Simulation summary

CrSeI (P4_2/mmc); DFT-r2SCAN; density: 5.35 g/cm³; energy above competing phases: 36 meV/atom; cohesive energy: 3.15 eV/atom
trisodium trithioarsenite (R3c); DFT-r2SCAN; energy of formation: -1.0 eV/atom
Mg2PCl (I-42d); DD-r2SCANH; calculated band gap: 3.5 eV
LiSiON (Pca21); DFT-HSE06; calculated band gap: 7.1 eV
GaMgBa (P-62m); DFT-r2SCAN; density: 4.21 g/cm³; energy above competing phases: 74 meV/atom; cohesive energy: 2.49 eV/atom; states at Fermi level: 0.42 per eV per atom
fcc rhodium monohydride; DFT-r2SCAN; net moment: 0.4 μB/atom
cesium dichloroiodate (R-3m); r2SCAN+rVV10; density: 4.01 g/cm³; energy above competing phases: -52 meV/atom; cohesive energy: 2.60 eV/atom; vs expt.: density = 3.86 g/cm³
AgCrGeS4 (P2/m); DFT-r2SCAN; hole mass in the heaviest direction: 1.47 mₑ; holes' distance to the next band at their edge: 0.58 eV; electrons' least distance to the next band, among the states near their edge: 0.80 eV; holes' least distance to the next band, among the states near their edge: 0.48 eV
CuKO3 (Pm-3m); DFT-r2SCAN; volume: 12 Å³/atom
GaSr3Sb3 (C2/m); DFT-r2SCAN; net moment: 0.0 μB/atom
Be6Li6K8SiF30 (Pm-3); r2SCAN+rVV10; volume: 16 Å³/atom
TlPb2Te2Cl (I4/mmm); DFT-r2SCAN; volume: 35 Å³/atom
Cd3MnBa2As4 (P2_1/m); r2SCAN+rVV10, averaged at 300 K; mean hole mass: 0.50 mₑ
NiZrSe2 (P3m1); r2SCAN+rVV10; energy of formation: -1.1 eV/atom
nitryl chloride (Cmcm); optB86b-vdW; energy of formation: -0.3 eV/atom
BeK2GeSe4 (I-42m); G₀W₀@r2SCAN; least direct gap by G0W0 from r2SCAN: 3.67 eV; excess of the least direct gap over the band gap by G0W0 from r2SCAN: 0.24 eV